Calculated properties

Task: estimate the B2GP-PLYP-D3(BJ)//ωB97X-D3(BJ) result for gaseous Nb(OH)3 (name: trihydroxoniobium) (remark: a ground state's spin is unsure).
Answer: singlet–triplet electronic energy gap (E_T − E_S) 0.09 eV